DFT results

HISS gives substitutional S on the O site (S_O) in m-HfO₂ (O site with 3 Hf ligands, mean bond length 2.08 Å, net spin moment 1 μB when the charge is +1 and 0 μB when it is 0) (remark: it has rearranged away from the named sites; one charge is never the lowest (negative U); such barriers missed their lab check, and real ones can be far lower) a classical electron-capture energy barrier from the crossing of the configuration-coordinate curves, initial charge +1 of 1.23 eV and a Marcus electron-capture barrier, q = +1 of 1.89 eV.